Simulation summary

B3LYP-D4/C-PCM with 12 explicit outer waters gives the [Cd(C3H4N2)(H2O)5]²⁺ complex in water (octahedral, singlet, ligand bound by 1 ring N, protonated at ring N; ligand, in any protonation state: pyrazole) a mean length of the bonds between Cd and the ligand's endocyclic N of 2.301 Å, an average cadmium–water bond length of 2.372 Å, a number of solute–outer water hydrogen bonds with the solute as donor of 11 and a number of hydrogen bonds accepted from outer-sphere water molecules of 5.